Simulation summary

B3 CaS
functional: r2SCAN
theoretical density: 1.93 g/cm³
energy of cohesion: 4.66 eV atom⁻¹
measured: CaS (Fm-3m): cohesive energy = 228 kcal/mol, or 4.94 eV per atom (298 K); CaS (oldhamite, cubic, Fm-3m): density = 2.59 g/cm³

BiAlTeO6 (P312, #149)
functional: r2SCAN+D4
theoretical density: 6.87 g/cm³
decomposition energy ΔE_d (compound minus competing phases): -4 meV/atom

ZrGeSb (P4/nmm, #129)
functional: r2SCAN+rVV10
theoretical density: 7.54 g/cm³
energy of cohesion: 4.96 eV atom⁻¹
electronic DOS g(E_F): 0.31 per eV per atom

La3Rh4Cu4 (Immm, #71)
functional: r2SCAN
theoretical density: 8.79 g/cm³
energy of cohesion: 4.83 eV atom⁻¹
electronic DOS g(E_F): 0.504 per eV per atom

NbIO6 (R-3, #148)
functional: r2SCAN+rVV10
theoretical density: 5.42 g/cm³
decomposition energy ΔE_d (compound minus competing phases): 30 meV/atom
energy of cohesion: 4.55 eV atom⁻¹

Rh2ZrTe4 (C2/m)
functional: r2SCAN+rVV10
theoretical density: 7.83 g/cm³
decomposition energy ΔE_d (compound minus competing phases): 77 meV/atom
energy of cohesion: 4.57 eV atom⁻¹
electronic DOS g(E_F): 0.61 per eV per atom

scheelite-type ZrSiO4
functional: r2SCAN
theoretical density: 5.15 g/cm³
decomposition energy ΔE_d (compound minus competing phases): 69 meV/atom
energy of cohesion: 6.95 eV atom⁻¹
measured: density = 5.16 g/cm³ (reidite, scheelite type)

Ta2Pt (P4/nmm, #129)
functional: r2SCAN
theoretical density: 17.98 g/cm³
energy of cohesion: 7.67 eV atom⁻¹
electronic DOS g(E_F): 0.78 per eV per atom

LaInI (R-3m, #166)
functional: r2SCAN+rVV10
theoretical density: 5.77 g/cm³
energy of cohesion: 3.98 eV atom⁻¹

MgGaF3 (R3m, #160)
functional: r2SCAN
theoretical density: 3.89 g/cm³
energy of cohesion: 4.32 eV atom⁻¹

CsGdO2 (P63/mmc, #194)
functional: r2SCAN
theoretical density: 7.01 g/cm³
decomposition energy ΔE_d (compound minus competing phases): -50 meV/atom
energy of cohesion: 5.41 eV atom⁻¹

cubic Laves phase ErAl2
functional: r2SCAN
theoretical density: 6.25 g/cm³
decomposition energy ΔE_d (compound minus competing phases): -95 meV/atom
electronic DOS g(E_F): 0.63 per eV per atom
measured: density = 6.203 g/cm³ (X-ray density)